Simulation summary

Calculations on Cs2KSc3Zr2S10 (space group Cm) with r2SCAN, of the electrons alone, at long wavelengths yield a birefringence magnitude of 0.536 and a n of 2.290.